{"formula": "amorphous SiO2 surface with an OH density of 4.1 nm⁻²", "case": "reaction [C4H12NSi]* + Ru(PhEt)(Et-chd) → [C4H12NSi]Ru(PhEt)* + Et-chd (Ru(PhEt)(Et-chd) = (1-ethyl-1,4-cyclohexadiene)(ethylbenzene)ruthenium) at a full inhibitor layer of bis(dimethylamino)dimethylsilane (bound by SiMe2(NMe2)2 + H* → SiC4H12N* + C2H7N; 2.1 per nm²), 1.45 nm² surface unit cell, gas-phase pressure of 10 Pa", "xc": "transition-state theory on HSE06-D3(BJ)//r²SCAN+rVV10", "remark": "not checked against measurements; a spectator ligand has slipped on or left its metal; from a constrained structure, not a true saddle; one patch of a glass that a learned potential made; the slab has a lower form; the true top may be higher; with estimated vibrations", "log10 of the rate constant of the reaction from the adsorbed state in s⁻¹ (250 °C)": -22.3}
{"formula": "amorphous Si3N4, surface groups: 4.3 NH2/nm² + 4.3 NH/nm²", "case": "reaction N-H* + HfCl4 → N-HfCl3* + HCl at a full inhibitor layer of trichloro(propyl)silane (bound by Si(nPr)Cl3 + H* → SiC3H7Cl2* + HCl; 2.6 per nm²), less one molecule per cell,, 1.16 nm² surface unit cell, gas-phase pressure of 10 Pa", "xc": "transition-state theory on ωB97M-V//r²SCAN+rVV10", "remark": "not checked against measurements; an unconfirmed saddle; its edge-sharing tetrahedra may be unusually reactive; one patch of a glass that a learned potential made; the slab has a lower form; with estimated vibrations", "log10 of the rate constant of the reaction from the adsorbed state in s⁻¹ (250 °C)": -0.4}